DFT results

| formula | space group | experiment | theory | enthalpy of formation [eV/atom] |
|---|---|---|---|---|
| TiRu3B | Pm-3m | - | DFT (r2SCAN) | -0.34 |
| Pb<sub>2</sub>O<sub>3</sub> (lead sesquioxide) | P2<sub>1</sub>/c, monoclinic | formation enthalpy -491.7 kJ/mol (298 K) | r2SCAN+rVV10 | -1.15 |
| MnMg<sub>2</sub>N<sub>3</sub> | Cmc2<sub>1</sub>, orthorhombic | - | DFT (r2SCAN) | -0.72 |
| LiAgFeF6 | C2/c | - | DFT (r2SCAN) | -2.31 |
| ReF<sub>4</sub> (rhenium tetrafluoride) | I4/m, tetragonal | - | DFT (r2SCAN) | -2.18 |
| CaBr2·2H2O | C2/m | - | r2SCAN+D3 | -1.51 |
| MgYCsF<sub>6</sub> | Imma, orthorhombic | - | DFT (r2SCAN) | -3.91 |
| InCu<sub>2</sub>NaI<sub>6</sub> | Pm, monoclinic | - | r2SCAN+rVV10 | -0.58 |
| stannite CdAg<sub>2</sub>GeSe<sub>4</sub> | - | - | r2SCAN+rVV10 | -0.34 |
| FeNa<sub>2</sub>TeO<sub>6</sub> | C2, monoclinic | - | r2SCAN+U | -1.55 |
| CrMg<sub>3</sub>N<sub>4</sub> | I-42m, tetragonal | - | DFT (r2SCAN) | -0.84 |
| KYZnO3 | P63mc | - | hybrid DFT (HSE06) | -2.38 |
| AlSbO<sub>3</sub> | R-3, rhombohedral | - | r2SCAN+D4 | -2.41 |
| CsGeBr3 | R3m | - | vdW-DF-cx | -0.99 |
| MgBa<sub>2</sub>B<sub>6</sub>O<sub>12</sub> | R-3m, rhombohedral | - | DFT (r2SCAN) | -2.85 |
| Al<sub>3</sub>CoGd<sub>3</sub>Ge<sub>2</sub> | P-62m, hexagonal | - | DFT (r2SCAN) | -0.72 |
| Mo<sub>3</sub>Ca<sub>2</sub>O<sub>8</sub> | P6<sub>3</sub>mc, hexagonal | - | r2SCAN+U | -2.37 |
| BaGeTeO<sub>6</sub> | P312, trigonal | - | r2SCAN+rVV10 | -2.02 |
| CsVMoCl6 | P3m1 | - | r2SCAN+U+rVV10 | -1.65 |
| Nb<sub>2</sub>AgLi<sub>3</sub>O<sub>4</sub> | R-3m, rhombohedral | - | DFT (r2SCAN) | -2.09 |
| CuNaK<sub>2</sub>F<sub>6</sub> | Fm-3m, cubic | - | DFT (r2SCAN) | -2.60 |
| Ba2NiF6 | P-3m1 | - | DFT (PBE) | -3.14 |
| Be<sub>2</sub>LiBO<sub>4</sub> | Pc, monoclinic | - | DFT (r2SCAN) | -2.73 |
| NiMg<sub>3</sub>O<sub>4</sub> | I4/mmm, tetragonal | - | r2SCAN+U | -2.61 |